First-principles data

crystal; symmetry; system; theory; formation energy per atom [eV/atom]; measured
Rb2SeBr6; Fm-3m; -; rev-vdW-DF2; -0.97; -
Sb4Te3; R-3m; -; DFT-PBE; -0.09; -
Ra2AcBiO6; C2/m; -; DFT-r2SCAN; -2.51; -
arsenolamprite (As); -; -; DFT-r2SCAN; 0.00; As (yellow): formation enthalpy 15 kJ/mol (298 K, relative to grey As)
KYTi2O6; Pmc2_1; -; r2SCAN+U; -3.32; -
K2SnF6; Fm-3m; -; DFT-PBE; -2.70; -
Cs2ScTaTe6; Fm-3m; -; DFT-r2SCAN; -0.80; -
Ti2AlGe2; Pmmn; -; DFT-r2SCAN; -0.52; -
Pb2GaNbO6; Cm; -; r2SCAN+rVV10; -2.10; -
Fe4Br7F3; P1; -; r2SCAN+U+rVV10; -1.26; -
Ba2AgO3; Immm; -; DFT-r2SCAN; -2.04; -
Y3Zr7Si8; P1; -; DFT-r2SCAN; -0.94; -
Hg3Te2I2; Pmmn; nonmagnetic calculation; r2SCAN+rVV10; -0.27; -
Ba2YbRuO6; Fm-3m; -; DFT-r2SCAN; -2.66; -
K3W4O13; I4/mmm; -; DFT-r2SCAN; -2.32; -
PbHfSe3; P2_1/m; -; r2SCAN+rVV10; -1.14; -
TlSbTeSe; Cm; -; r2SCAN+rVV10; -0.30; -
B4C3; I-43d; -; DFT-r2SCAN; 0.19; -
Rb2CrMoF6; Fm-3m; -; DFT-PBE; -2.19; -
Ag2Co2SnS5; C2; -; DFT-r2SCAN; -0.39; -
Cs2NaSbCl6 double perovskite; Fm-3m; -; HSEsol; -1.67; -
MgZn2P2; P6_3mc; -; DFT-r2SCAN; -0.46; -
CeIrGa; P4/nmm; -; DFT-r2SCAN; -0.77; -
Ga2HfTe4; P3m1; -; r2SCAN+D4; -0.66; -